First-principles data

ordered Cd0.25Zn0.75S (010) (Cm), 7.7 Å thick film
functional: hybrid DFT (HSE06)
electron affinity: 3.37 eV

Ra2CaSeO6 (Fm-3m), (110) surface, 8.8 Å film
functional: DFT (r2SCAN)
electron affinity: 3.05 eV

Mg2Cd3S3Te2 (11-20) (R3m), 6.4 Å thick film
functional: SCAN+rVV10
electron affinity: 3.67 eV

ZrP2O6F2, Cl(F) center in a sheet, on 1 of 6 sublattice sites
functional: hybrid DFT (HSE06)
remark: doubtful
electron affinity: 2.89 eV

PbS2 (010) (Pnnm), 10.5 Å thick film
functional: MS2
electron affinity: 3.32 eV

ordered SnS1.5Te0.5 (C2/m), nanosheet, layer number N = 1
functional: r2SCAN+D3(BJ)-ATM+SOC
electron affinity: 5.26 eV

Pb2CdI6 (P-31m), nanosheet, layer number N = 1
functional: rev-vdW-DF2
electron affinity: 4.01 eV

SiTe (Cmc21), nanosheet, layer number N = 1
functional: HSE06+D3
electron affinity: 3.70 eV

Ba2TlPCl2 (P-6m2), (11-20) surface, 4.4 Å film
functional: DFT (r2SCAN)
electron affinity: 2.28 eV

MgPbSe2 (R3m), (11-20) surface, 12.0 Å film
functional: hybrid DFT (HSE06)
electron affinity: 2.95 eV

HfSnO4, (001) film, about 10 Å thick (on the ordered crystal's own axes)
functional: hybrid DFT (HSE06)
electron affinity: 3.86 eV

ordered Mg0.5Cd0.5S (11-20) (R3m), 4.1 Å thick film
functional: DFT (PBEsol)
electron affinity: 3.61 eV

CdHg2S3 (I-4m2), (100) surface, 4.1 Å film
functional: HISS+SOC
electron affinity: 3.82 eV

In2Ga3Sb5 (I-4m2), (100) surface, 4.4 Å film
functional: PBEsol+D3
electron affinity: 3.80 eV

ordered PbSe0.75Te0.25 (001) (P21/m), 10.1 Å thick film
functional: DFT (r2SCAN)
electron affinity: 3.73 eV

WSeTe (Pmmn), nanosheet, layer number N = 1
functional: HISS
electron affinity: 3.56 eV

Cs2PbCl2Br2 (001) (I4/mmm), 8.9 Å thick film
functional: hybrid DFT (HSE06)
electron affinity: 2.21 eV

RbBr2Cl (010) (Cm), 12.8 Å thick film
functional: mTASK
electron affinity: 3.77 eV

K2PdS2 (010) (Cmc21), 5.7 Å thick film
functional: r2SCAN+SOC
electron affinity: 1.56 eV

Cd5SSeTe3 (11-20) (R3m), 8.9 Å thick film
functional: DFT (PBEsol)
electron affinity: 4.10 eV

ordered Cd0.8Hg0.2S (010) (Imm2), 10.3 Å thick film
functional: DFT (PBEsol)
electron affinity: 4.68 eV

Sc2Ge2Te5 (Cm), (010) surface, 11.7 Å film
functional: optPBE-vdW
electron affinity: 3.98 eV

In3AlN2As2 (010) (Cm), 3.6 Å thick film
functional: DFT (PBEsol)
electron affinity: 3.81 eV

SnPtO4, Ge(Sn) center in a sheet, Ge doping level: 16.7%
functional: hybrid DFT (HSE06)
electron affinity: 4.75 eV

ordered In0.6Ga0.4P (100) (C2), 13.5 Å thick film
functional: DFT (r2SCAN)
electron affinity: 3.34 eV

TlGeSbBr6 (11-20) (P312), 3.6 Å thick film
functional: DFT (r2SCAN)
electron affinity: 4.27 eV

Ba2PdPH (010) (P21/m), 4.4 Å thick film
functional: EV93
electron affinity: 1.32 eV

TiSn2Pt2Se10, nanosheet
functional: hybrid DFT (HSE06)
electron affinity: 5.24 eV

KLiTlSb (R3m), (11-20) surface, 7.1 Å film
functional: DFT (LDA)
electron affinity: 3.47 eV

GdBiO4 (001) (P21/c), 7.7 Å thick film
functional: hybrid DFT (HSE06)
electron affinity: 5.14 eV

In2TiF6 (010) (C2/m), 11.3 Å thick film
functional: DFT (PBEsol)
electron affinity: 4.63 eV

Ba2SnBi2 (Cmc21), (100) surface, 9.4 Å film
functional: r2SCAN+rVV10
electron affinity: 2.49 eV